Computed values

Crystal	Symmetry	Case	Functional	Remark	⁶⁷Zn Fermi contact parameter a [MHz]	⁶⁷Zn anisotropic hyperfine constant b (A∥ = a + 2b) [MHz]
wurtzite ZnO	P63mc	Mg on Zn's site next to a vacancy of Zn, charge +1, spin 3/2, about Cs symmetry, nucleus: Zn with 4 O at 1.94 to 2.00 Å, 2.0 Å from the atom with the most spin, mean of 2 alike, the higher in isotropic coupling's size of 2 such	HSE06	the isotropic part lacks core polarization	-6.36	-0.62